With HSE, we obtain for a freestanding sheet of MgMn₂Cl₆ in C2/m, No. 12 (1-layer-thick film) (remark: not the ground state) a calculated energy gap of 4.80 eV.

Calculations on a (101) slab of RuPt₅ in P4/mmm, No. 123 (t_film = 8.0 Å) with rev-vdW-DF2 yield a calculated energy gap of 0.00 eV.

With HSE, we obtain for a (010) slab of TiSi₃C₄ in Cm, No. 8 (t_film = 4.7 Å) a calculated energy gap of 0.88 eV.

With HSEsol, we obtain for a (010) slab of Cu₂SiSeTe₂ in Cmc2₁, No. 36 (t_film = 3.5 Å) a calculated energy gap of 2.00 eV.

Calculations on the (110) surface of Ir8Cu in I4/mmm (22.9 Å film) with r²SCAN yield a calculated energy gap of 0.00 eV.

Calculations on La₄PdPSeS in P2/m, No. 10 with HSE yield a calculated energy gap of 0.00 eV.

With HSE, we obtain for Ba3RuFe2O9 in P-3m1 a calculated energy gap of 0.00 eV.

With HSE, we obtain for a (112̄0) slab of Hg₂Zn₃SeTe₄ in R3m, No. 160 (t_film = 6.5 Å) a calculated energy gap of 1.91 eV.